First-principles data

formula & space group & system & expt. & theory & remark & result \\
\hline
Hf$_{2}$Si$_{2}$TeS & P4mm & - & - & PBEsol & - & crystallographic density D$_{x}$ 8.512 g/cc; average nearest-neighbor distance 2.652 Å; mean bond length at the S site for 5-fold coordination 2.811 Å; mean bond length at the Te site for 5-fold coordination 2.948 Å \\
Cd5B3O9Cl & Cm & - & - & evGW@r2SCAN & - & computed widest band gap in the vicinity of the Fermi level 4.130 eV; computed HOMO-LUMO energy gap ΔE$_{HL}$ 4.130 eV \\
tetradymite-type Bi$_{2}$Te$_{2}$Se & - & sodium replacing bismuth, 1 in 14 & Bi2Te2Se (R-3m): band gap 0.3 eV (n-type) & TASK & - & computed widest band gap in the vicinity of the Fermi level 1.138 eV; computed HOMO-LUMO energy gap ΔE$_{HL}$ 0.000 eV \\
ZrTiCu & P4/nmm & (100) surface, 7.6 Å film & - & PBEsol & - & computed energy gap 0.00 eV \\
Cd$_{3}$S$_{2}$Te & Fdd2 & (010) surface, 19.2 Å film & - & PBEsol & - & electron affinity 4.55 eV \\
1T-TiS$_{2}$ & P$\bar{3}$m1 & calcium replacing titanium, 1 in 9 & - & PET-OMat-S (machine-learned potential) & doubtful: it includes the strain energy of another functional's geometry & substitutional energy 1.94 eV \\
Hf2Ta2C3 & C2/m & (001) surface, 5.3 Å film & - & PET-OMAD-S (machine-learned potential) & - & surface energy per unit area 2.40 J m-2 \\
Nb$_{4}$WC$_{2}$N$_{3}$ & P3m1 & - & - & HISS & - & near-Fermi-level density of states (DOS, window half-width ≈ 0.4 eV) 0.210 states/eV per atom \\
V$_{12}$AuSi$_{3}$ & Pmmm & manganese replacing vanadium (site 4 of 5), 1 in 24 & - & MACE-MPA-0 (machine-learned potential) & - & substitutional energy 0.11 eV \\
LaPd$_{2}$Ga & R$\bar{3}$m & (10$\bar{1}$0) surface, 7.6 Å film & - & HISS & doubtful: it includes the strain energy of another functional's geometry & surface energy per unit area 1.27 J m-2 \\
Ti2FePtSb2 & I-42d & - & - & MACE-MPA-0 (machine-learned potential) & - & isotropic shear modulus μ (Hill approximation) 49.27 GPa; E$_{VRH}$ 134.0 GPa; single-crystal elastic constant C11 239.6 GPa; single-crystal elastic constant C12 121.3 GPa; single-crystal elastic constant C13 115.4 GPa; single-crystal elastic constant C33 253.3 GPa \\
Mg$_{7}$PTe$_{8}$ & P1 & middle pair & - & r2SCAN & - & computed widest band gap in the vicinity of the Fermi level 1.188 eV; computed HOMO-LUMO energy gap ΔE$_{HL}$ 1.188 eV \\
Sc$_{10}$In$_{3}$Te$_{3}$ & P$\bar{6}$2m & neutral scandium vacancy defect (next to 3 In, 10 Sc and 2 Te), 32-atom cell & - & r2SCAN & doubtful: the result may have an error that comes from the set-up or the analysis & average outward relaxation of the first-neighbor shell around the defect -0.002 Å \\
ScSb$_{3}$Se$_{4}$Te$_{2}$ & Cm & atomically thin sheet, 1 layer & - & HSE06 & - & computed energy gap 1.33 eV \\
In2Ga2SSe3 & Pm & neutral Se-on-S antisite (next to 3 Ga), 32-atom cell, from the pure elements & - & HSE06+D3(BJ) & doubtful: it includes the strain energy of another functional's geometry & formation energy 0.16 eV \\
Y3Sc2 & - & (001) film, about 8 Å thick ({11-21} on the underlying hexagonal axes), with La for the outermost Sc & - & LDA & - & vacuum work function 3.03 eV \\
ZrSn$_{2}$S$_{2}$Se$_{4}$ & Cm & atomically thin sheet, 1 layer & - & rVV10 & doubtful: the gap is so narrow that the bands may be inverted & hole eff. mass (directional harmonic avg.) 0.260 m_0 \\
SrS3 & Aea2 & (010) surface, 4.0 Å film & - & r2SCAN & - & surface energy per unit area 0.35 J m-2 \\
MgCd5ZnTe7 & R3m & - & - & r2SCAN & - & computed widest band gap in the vicinity of the Fermi level 1.271 eV; computed HOMO-LUMO energy gap ΔE$_{HL}$ 1.271 eV \\
Ba$_{2}$Pt$_{2}$Al$_{3}$ & C2/m & - & - & PET-MAD-S 1.6 (machine-learned potential) & - & isotropic shear modulus μ (Hill approximation) 31.47 GPa; E$_{VRH}$ 80.84 GPa; frequency of the highest optical mode at Γ in the computed cell 339.6 cm^-1; Poisson's ratio ν$_{H}$ in the Hill approximation 0.284; isotropic aggregate V$_{P}$ 3.781 km s⁻¹; polycrystalline transverse sound velocity 2.076 km s⁻¹ \\
Ba$_{2}$AgSi & R3m & (11$\bar{2}$0) surface, 6.8 Å film & - & HSEsol & - & near-Fermi-level density of states (DOS, window half-width ≈ 0.2 eV) 0.400 states/eV per atom \\
Ni$_{8}$Ga$_{2}$Sb & - & (001) thin film, about 11 Å thick (on the ordered crystal's own axes), with Co for the outermost Ni & - & r2SCAN & - & vacuum work function 4.32 eV \\
MgHgS$_{2}$ & I$\bar{4}$2d & neutral mercury vacancy defect, 40-atom cell, from the pure elements & - & r2SCAN+D3(BJ) & - & formation energy 3.68 eV \\
MgGaAs & C2 & (100) surface, 11.1 Å film & - & HSE12s & doubtful: it includes the strain energy of another functional's geometry & surface energy per unit area 0.50 J m-2 \\
Li2ZrF6 & P-31m & (10-11) surface, 12.6 Å film & - & r2SCAN & - & electron affinity 3.18 eV \\
Sr$_{2}$SbBr & - & (001) thin film, about 10 Å thick ({100} on the underlying cubic axes), with As for the outermost Sb & - & r2SCAN & - & electron affinity 2.11 eV \\
LiAuH$_{2}$ & R$\bar{3}$m & (11$\bar{2}$0) surface, 4.7 Å film & - & HSE12 & - & computed minimum direct band gap 3.151 eV \\
Y2Sc2In2O & I4/mmm & - & - & MACE-MPA-0 (machine-learned potential) & - & single-crystal elastic constant C44 31.13 GPa; Poisson's ratio ν$_{H}$ in the Hill approximation 0.247 \\
Nb$_{5}$VW$_{4}$ & P4/mmm & - & - & r2SCAN+rVV10 & - & near-Fermi-level density of states (DOS, window half-width ≈ 0.2 eV) 0.854 states/eV per atom \\
Mg$_{2}$Cd$_{2}$S$_{3}$Se & R3m & - & - & r2SCAN & - & a-axis length 4.124 Å; unit-cell edge length c 40.50 Å \\
A15 V$_{3}$Pt & Pm$\bar{3}$n & - & - & HSE03 & - & near-Fermi-level density of states (DOS, window half-width ≈ 0.4 eV) 0.856 states/eV per atom; isotropic shear modulus μ (Hill approximation) 120.8 GPa; E$_{VRH}$ 311.6 GPa; single-crystal elastic constant C11 466.4 GPa; single-crystal elastic constant C12 136.5 GPa; single-crystal elastic constant C44 97.95 GPa \\
ZrAgZnSn & Pmmm & hafnium replacing zirconium, 1 in 8 & - & PBEsol & - & near-Fermi-level density of states (DOS, window half-width ≈ 0.4 eV) 0.356 states/eV per atom \\